Computed values

compound & space group & system & functional & energy of substitution [eV] \\
\hline
half-Heusler TaCoSn & #216 & $\mathrm{Ti_{Ta}}$ defect, on 1 of 8 sublattice sites & PET-OMat-S+D3(BJ) (machine-learned potential) & -0.57 \\
HfWSi (hafnium tungsten silicide) & #62 & $\mathrm{K_{Hf}}$ defect, on 1 of 8 sublattice sites & HSE06 & 5.91 \\